According to TASK, tetragonal InBa5 (P4/mmm, #123) (ε_biax = -2.4% in the (100) plane) has an electronic density of states near the Fermi level (within about 0.2 eV) of 1.068 states/eV per atom.